Simulation summary

Hf2Se4I3Br (P1) was studied in rVV10, where its V/N equals 31.5 A^3/atom.
TlCs4I4Cl (I4) was studied in HISS+SOC (remark: doubtful: it includes the strain energy of another functional's geometry), where its mixing energy relative to Cs4TlCl5 and Cs4TlI5 in the I4 structure equals 1.271 meV/atom.
SnCs2Cl4I2 (I4/mmm) was studied in PET-OMat-S+D3(BJ) (machine-learned potential), where its bulk modulus B equals 12 GPa.
AlSr2O4 (I4/mmm) was studied in TPSS (remark: doubtful: the average over energy may be far from the value at the Fermi level itself, and can even change the other way), where its DOS within ~0.2 eV of EF equals 1.020 states/eV per atom.
Within DFT (PBEsol), RhCaSi (P4/nmm) is found to have an elastic stiffness coefficient c33 of 80.03 GPa, an elastic stiffness coefficient c44 of 44.13 GPa, an isotropically averaged Drude plasma energy of 3.902 eV, an ωp (basal plane) of 3.896 eV, an intraband plasma energy for polarisation parallel to the c axis of 3.913 eV and a ρ × λ (directional average) of 16.35 10⁻¹⁶ Ω m².
Within BEEF-vdW, SnHfSe4 (C2/m) is found to have a V/N of 29.1 A^3/atom.
Li2H6SO3 (Amm2) was studied in DFT (r2SCAN) (remark: doubtful: it includes the strain energy of another functional's geometry), where its E_form equals -1.14 eV atom⁻¹.
Within DFT (PBEsol), B3N2As (I-4m2) (uniaxial strain ∥ [110]: +2.25%, transverse dimensions constant) is found to have a strain energy per atom of 6.014 meV/atom and a σ_uniaxial (tensile > 0) of 10.76 GPa.
Within PET-OMat-S (machine-learned potential), HgZn2Se3 (C2) is found to have a VRH shear modulus G of 21.41 GPa, a VRH-averaged elastic modulus E of 54.80 GPa, a νH of 0.280, a longitudinal sound speed in the polycrystalline material of 3.239 km/s, a shear sound speed (polycrystalline) of 1.790 km/s and an elastic Debye temperature θD of 207.2 K.
hexagonal MoSi2 (-1.2% biaxial strain parallel to (10-10)) was studied in WC, where its calculated bandgap energy equals 0.00 eV.
PSF3 (Pmn2_1) (at 1 GPa) was studied in DD-PBE0, where its calculated bandgap energy equals 8.59 eV.
PdZr8 (I4/mmm) was studied in HISS, where its DOS within ~0.2 eV of EF equals 1.184 states/eV per atom.